DFT results

compound  symmetry  system  measured  method  remark  energy of formation [eV per atom]
Cs2CaSnO4  #2  ordered P-1 structure  -  vdW-DF  doubtful: it includes the strain energy of another functional's geometry  -2.0
C5H9NSe3S  P1  -  -  PBEsol+D3(BJ)  -  0.0
Ni6Al5Ga  #65  -  -  DFT (PBEsol)  -  -0.6
BaVSe2H  P4/mmm  -  -  r2SCAN meta-GGA  not the ground state  -1.2
tin(II) bromide  #164  -  SnBr2 (Pnma): formation enthalpy = -266.1 kJ/mol, or -0.9193 eV/atom (298 K)  HSE06 hybrid DFT  doubtful: it includes the strain energy of another functional's geometry  -0.8
InSeF  C2/m  -  -  DFT (PBEsol)  doubtful: it includes the strain energy of another functional's geometry  -1.4
TiVB6  #8  -  -  TPSS  doubtful: it includes the strain energy of another functional's geometry  -0.5
HfZr2PdNi3P4  #6  -  -  HSE06 hybrid DFT  doubtful: it includes the strain energy of another functional's geometry  -1.1
FeCo6Pd  #25  -  -  HSE06 hybrid DFT  doubtful: it includes the strain energy of another functional's geometry  0.0
Cu2HgGa2S5  Cm  -  -  r2SCAN meta-GGA  -  -0.6
Sc2MnMoO6  #146  -  -  DFT (PBEsol)  doubtful  -2.6
Ga2PAs  P4/mmm  -  -  vdW-DF3-opt2  -  0.0
Hf4NbCN4  #160  -  -  r2SCAN meta-GGA  -  -1.7
ZrNiRh2  #47  -  -  DFT-LDA  doubtful: it includes the strain energy of another functional's geometry  -0.6
CsMg2Cd2As3  P4mm  -  -  HSE06 hybrid DFT  -  -0.6
Cr4BC  #127  -  -  optB86b-vdW  doubtful: it includes the strain energy of another functional's geometry  -0.2
ordered TiS1.25Te0.75  #6  -  -  r²SCAN+D3(BJ)  -  -1.3
Sc3AlO6  #146  -  -  r2SCAN meta-GGA  -  -3.7
BiIn2SbTe6  #8  -  -  r²SCAN+D3(BJ)  -  -0.3
Au4Ag  I4/m  -  -  SCAN  doubtful: it includes the strain energy of another functional's geometry  0.0
MgBi2O6  #113  -  -  SCAN  doubtful: it includes the strain energy of another functional's geometry  -1.2
RuCo2CuRh2Al6  #25  -  -  r²SCAN+rVV10  -  -0.7
Rh4As4Te3Se  R3  -  -  r2SCAN meta-GGA  -  -0.6
Zr3Ni4Ge2Si2  Immm  -  -  BLYP  doubtful: it includes the strain energy of another functional's geometry  -0.6
Cu3W13  #38  -  -  rev-vdW-DF2  doubtful: it includes the strain energy of another functional's geometry  0.3
Se2Br  #12  -  -  rev-vdW-DF2  -  -0.2
InSb3STe5  Cm  -  -  r²SCAN+rVV10  -  -0.2
LuGeSi  #63  -  -  WC  -  -0.6
Na2AlBSe4  #82  -  -  SevenNet-l3i5 (machine-learned potential)  -  -0.8
In3Ga4P6As  Cm  -  -  PET-OMat-S (machine-learned potential)  -  -0.3
W2RuPt  P4/mmm  -  -  DFT-LDA  -  -0.2
Ru3As  #223  -  -  DFT-LDA  doubtful: it includes the strain energy of another functional's geometry  0.6